Calculated properties

Compound  Space group  Theory  Result
CoSnS2O8  P-1  HSE06 hybrid DFT  calculated least direct gap 4.74 eV; calculated band gap with spin-orbit coupling 4.72 eV
Np3PN6  Cmc2_1  r2SCAN meta-GGA  electron density of states mass 2.5 m_e; effective density of conduction states at 300 K 9.8e+19 per cm³; distance to the next conduction band of its spin 0.00 eV; distance to the conduction bottom of the other spin 1.15 eV; hole mass 6.1 m_e; hole density of states mass 3.9 m_e
AlMnTa  R-3m  r2SCAN meta-GGA  mean Bader charge (Ta) 0.43 e; mean Bader charge (Mn) -0.61 e; mean Bader charge (Al) 0.18 e
Pb8ZnB6O18  R-3  r2SCAN meta-GGA  formation energy -1.9 eV/atom
C10H9BrO2  P-1  r2SCAN + spin-orbit coupling  valence spin splitting 0.00 meV; valence spin splitting coefficient α 0.00 eV Å; conduction spin splitting 0.00 meV; conduction spin splitting coefficient α 0.00 eV Å
Ba3YSb2O9  P-3m1  r2SCAN meta-GGA  formation energy -2.7 eV/atom
Ni6InSi  P4/mmm  r2SCAN meta-GGA  resistivity times mean free path along worst axis 32.6 ×10⁻¹⁶ Ω m²
Bi2OSe2  Cmc2_1  r2SCAN shifted to the HSE06 gap + spin-orbit coupling  calculated onset above band gap 0.39 eV; onset of direct absorption at 10 per μm 1.71 eV; direct absorption at 589 nm 32 per μm; efficiency of an ideal solar cell 0.5 μm thick by direct absorption 19.8 %